DFT results

DFT-PBEsol run on orthorhombic MnNiF4 [#65], -0.8% [100] uniaxial strain finished: lattice parameter along the a axis = 6.644 Å, lattice parameter b = 6.743 Å, lattice constant c = 3.169 Å, density ρ = 4.435 g/cm3, average nearest-neighbor distance ⟨dNN⟩ = 2.019 Å, distance from nickel to the closest atom in its first coordination shell = 1.999 Å